Computed values

Compound & Symmetry & Case & Theory & Volume per atom [Å^3/atom] \\
\hline
tetragonal TiY$_{4}$N$_{5}$ & I4/m & - & PBEsol & 13.2 \\
Si5Ge3Sn2 & Cm & +0.75% uniaxial strain along [001] & PBEsol & 23.4 \\